DFT results

zincblende aluminum phosphide [F-43m] was studied in GGA-PBEsol, where its volume equals 20.4 Å³/atom.